Sn_Ga with added H near the a-Al₂O₃/a-InGa₃Zn₂O₈ interface, 6.3 Å deep in a-InGa₃Zn₂O₈, measured from interface 1; DFT (r2SCAN) (remark: one site in one model; includes a wider rearrangement of the stack; its depth differs with its charge; not checked against measurements); binding energy (positive if bound) relative to interstitial H 5.5 Å into the amorphous InGa₃Zn₂O₈, Fermi level at the VBM of amorphous InGa₃Zn₂O₈: 0.02 eV; H binding energy relative to interstitial H 5.5 Å into a-InGa₃Zn₂O₈, positive if bound, EF at midgap of a-InGa₃Zn₂O₈: 0.02 eV; H binding energy relative to interstitial H 5.5 Å into a-InGa₃Zn₂O₈, positive if bound, EF at the CBM of a-InGa₃Zn₂O₈: 0.02 eV